## Si(nPr)Cl3 adsorbed on bare RuO2(110), associative (non-dissociative) adsorption at 0.85 nm⁻²
rev-vdW-DF2 results
remark: the same calculation in r2SCAN+rVV10 missed its lab check; at best metastable, as a reacted form is lower in r2SCAN+rVV10
adsorption energy E_ads (negative = exothermic): -1.37 eV